crystal  symmetry  system  theory  remark  result
diamond cubic Si  Fd-3m  Sn on Si's site next to interstitial Ni, charge +1, spin 1/2, about Cs symmetry, nucleus: Si with 4 Si at 2.34 to 2.37 Å, 4.46 Å from the atom with the most spin, mean of 2 alike  DD-PBE0 on HSE06 geometries  sensitive to the k-mesh  ∫(ρ↑ − ρ↓) dV over the atom's Voronoi cell 0.016 electrons
monoclinic HfO2  P21/c  Nb on Hf's site, in its lowest form at each charge  r²SCAN  the supercell may bias an open shell's anisotropy; not checked against measurements  lowest eigenvalue of the elastic dipole tensor in charge state 0 (positive for lattice expansion) -3.9 eV; median of the three elastic dipole tensor eigenvalues for the defect with charge 0 (positive when the crystal tends to expand) -1.4 eV; largest principal value of the elastic dipole tensor in charge state 0 (positive for lattice expansion) 0.1 eV
Zr$_{3}$Al intermetallic  Pm$\bar{3}$m  complex of nitrogen in an interstitial position and a missing zirconium atom  RPBE + defect scattering theory  not checked against measurements  dilute-limit defect resistivity per at.% 50.8 μΩ cm per at.%
reaction SiH3N(CH3)2* → N(CH3)2* + SiH3* on Ru/Si-terminated CsCl-type RuSi(110) precovered with 3.1 PF3 per nm²  -  slab cell with a surface area of 0.97 nm²  harmonic transition-state theory on RPBE//rev-vdW-DF2  the surface itself rearranges; no saddle was found on the path; may be too fast, as any rise to the separated fragments isn't counted  log10 of the forward rate coefficient in s⁻¹ at 200 °C -2.2; log10 of the forward rate coefficient in s⁻¹ at 300 °C 0.4; log10 of the forward rate coefficient in s⁻¹ at 400 °C 2.3; log10 γ (reaction probability per gas-phase collision with the surface, no blocking by the layer, 300 °C) -16.8
ALD surface step RuF5* + H* → RuF4* + HF* on Ru(0001) with 11.8 nm⁻² of preadsorbed H  -  supercell area of 1.02 nm²  harmonic transition-state theory on r2SCAN+rVV10//rev-vdW-DF2  the same calculation in rev-vdW-DF2 missed its lab check on clean surfaces' barriers; only an estimate, as no saddle converged; may be too fast, as any rise to the separated fragments isn't counted  200 °C forward rate constant per site at unit coverages, log10(k/s⁻¹) -3.6; 300 °C forward rate constant per site at unit coverages, log10(k/s⁻¹) -0.6; 400 °C forward rate constant per site at unit coverages, log10(k/s⁻¹) 1.6
initially clean Mo(110) surface with F at a coverage of 4.8 × 10¹⁴ cm⁻²  -  recoil ejection of MoF2 from the surface, collective kick of the MoF$_{2}$ unit (shared ligands in) along the surface normal, outward, 10 Mo–Mo and 4 F–Mo bonds to the surface, Mo at −1.37 Å relative to the highest atom, 0.84 nm² cell, 0 K, one 10.04 eV trajectory  r2SCAN molecular dynamics  -  ΔE$_{pot}$(t = 161.02 fs) 8.05 eV; ΔE$_{pot}$(t = 203.51 fs) 8.49 eV
GaAs  F-43m  ordered alloy with Se on 1 of 8 As sites, neutral Ga8As7Se cell of symmetry F-43m, in tension along [111], other stresses relaxed  r²SCAN  -  true tensile stress at 13.2% strain 9.98 GPa; true tensile stress at 13.8% strain 10.1 GPa; true tensile stress at 14.4% strain 9.78 GPa; true tensile stress at 15% strain 9.41 GPa
α-gallium nitride  -  complex of calcium on the gallium site and manganese on the gallium site, net spin moment: 3 μB for charge 0, 4 μB for charge -1  DD-r2SCAN + one-dimensional multiphonon theory with HSE06 coupling  from an extrapolated curve; other routes probably dominate; such values missed their lab check badly, and real capture can be far faster  direct non-radiative multiphonon capture cross-section for holes at 300 K, defect initially in charge state -1 7.6e-17 cm²
gas-phase protolysis SiCl(CH3)3 + CH3C(O)OH → Si(CH3)3(OC(CH3)(O)) + HCl  -  -  ωB97X-D3(BJ)  -  298 K reaction entropy at 1 bar -19.6 J/(mol K); ΔZPVE from reactants to products -11.6 kJ mol⁻¹
reaction Co(acac)2* → Co(CH3C(O)CHC(CH2)O)(acac)* + H* on Co/Si-terminated CoSi(100) precovered with 6.4 Cl per nm²  -  1.56 nm² cell, acac: acetylacetonate  optB88-vdW//rev-vdW-DF2  the same calculation in rev-vdW-DF2 missed its lab check on clean surfaces' barriers; it binds differently on the clean surface  TS energy shift, covered minus clean surface, gas-referenced 2.34 eV
β-Si$_{3}$N$_{4}$(10$\bar{1}$0), initially bare, with 2 N replaced by 3 O at 6.0 per nm²  -  recoil ejection of Si from the surface, PKA: Si with 4 Si–O bonds to the surface, depth from topmost atom: 2.42 Å, direction: outward normal, cell: 1.32 nm², temperature: 0 K  PBEsol on r2SCAN geometries  not checked against measurements  energy to remove a neutral Si atom to infinity without relaxation 20.71 eV
α-quartz silica  P3$_{2}$21  complex of magnesium on the silicon site and copper in an interstitial position, charge +2, spin 3/2, about C1 symmetry, nucleus: O with 2 Si at 1.60 to 1.63 Å, 5.28 Å from the atom with the most spin  DD-PBE0 on HSE06 geometries  -  ¹⁷O Fermi contact term -4.31 MHz; anisotropic part b of the ¹⁷O hyperfine interaction (A∥ = a$_{iso}$ + 2b) -3.58 MHz; ¹⁷O quadrupole coupling constant -4.94 MHz; ∫(ρ↑ − ρ↓) dV over the atom's Voronoi cell 0.053 electrons